DFT results

Q: What does HSE06 on r2SCAN geometries give for a Zn atom (bonded to 4 O; 3.57 Å from the defect) at an O vacancy holding one H (charge +1; as H on metal; the missing O was bonded to 4 Zn; nearest metals Zn at 1.7 Å, Zn at 2.1 Å, Zn at 2.8 Å, Zn at 3.2 Å and Zn at 3.6 Å) in amorphous Ga-Zn oxide (Ga:Zn = 1:5) (remark: such values missed their lab check; a learned potential made the glass; includes a lasting rearrangement of the glass; the sign means little, as η is near 1)?
A: The QCC C_Q for Zn-67 is -35.7 MHz.

Task: estimate the transition-state theory on HSE06-D3(BJ)//r2SCAN+rVV10 result for MoCl5 adsorbed on a full inhibitor layer of 3-hexyne (bound by hexyne + H* → C6H11*; 2.7 per nm²) on amorphous TiO2 with 4.1×10¹⁴ OH/cm² (surface cell area 1.46 nm², p = 10 Pa) (remark: not checked against measurements; one patch of a glass that a learned potential made; with estimated vibrations).
Answer: base-10 logarithm of the equilibrium fractional coverage of the intact adsorbate at 400 °C, without reactions -5.4

Q: What does optB86b-vdW give for a 5-layer WSe2 slab with the stacking sequence AbA-BcB-AbA-BaB-AbA (registry given bottom first, anions in caps) (remark: not checked against measurements)?
A: The in-plane lattice constant held at the single-layer value is 3.297 Å, the layer-layer binding energy per vdW interface is 25.13 meV/Å^2, the electrostatic potential step Δφ across the slab (vacuum above minus below) is 0.0 mV and the vertical 2D polarization (up is positive) is 0.000 pC/m.

Q: What does rev-vdW-DF2//r2SCAN+rVV10 give for MoF6 adsorbed on a full inhibitor layer of trimethoxy(propyl)silane (bound by Si(nPr)(OMe)3 → SiC5H13O2* + CH2O* + ½ H2; 2.0 per nm²) on W(110) (clean surface) (1.48 nm² supercell) (remark: not checked against measurements; the adsorbed precursor is ionized, so this holds only at about one per cell)?
A: The adsorption energy of the intact molecule, negative when bound is -1.90 eV.

Task: estimate the HSE06 on r2SCAN geometries result for an O atom (bonded to 2 In and 2 Zn; 3.15 Å from the defect) at an O vacancy holding one H (charge -1; as H on metal; the missing O was bonded to 2 In and 2 Zn; nearest metals Zn at 1.6 Å, In at 1.9 Å, Zn at 2.3 Å, In at 2.8 Å and Zn at 3.5 Å) in amorphous oxide with a metal composition of In:Ga:Zn = 1:1:2 (remark: such values missed their lab check; a learned potential made the glass; metals trap two of the electrons, and in HSE06 such forms are almost never as stable as charge +1).
Answer: ¹⁷O QCC (C_Q) 1.53 MHz

Q: What does r2SCAN with semicore states give for an O atom (bonded to 2 In, 1 Ga and 1 Zn at 2.02 to 2.24 Å) in amorphous oxide with a metal composition of In:Ga:Zn = 3:1:2 (non-defective cell, melt-quench realization 2) (remark: such values missed their lab check; a learned potential made the glass)?
A: The ¹⁷O QCC (C_Q) is 1.92 MHz.

Task: estimate the r2SCAN+rVV10 result for one N2 molecule in CH2-bridged OSG (SiCOH) with CH2 at 25% of the bridging sites (modeled as Si32C16O48H32) (most favorable site in one cell, center to nearest glass atom 2.7 Å before insertion, shortest contact after insertion 2.58 Å for N–H) (remark: not checked against measurements; the glass is a bond-switching model).
Answer: solution energy E_sol (gas-phase reference, negative = bound) -0.27 eV and ZPE correction to E_sol 0.02 eV

Task: estimate the scalar-relativistic r2SCAN result for an isolated pair of neutral Al and Rb atoms (lowest electronic state found, head-on collision, by centre-of-mass energy) (remark: not checked against measurements).
Answer: distance of closest approach at 1000 eV 0.501 Å and distance of closest approach at 3000 eV 0.3267 Å